Simulation summary

At the PET-OMAD-S (machine-learned potential) level, MgIn2SnN4 in Pmm2, no. 25 shows a volume per atom of 14.1 Å^3/atom.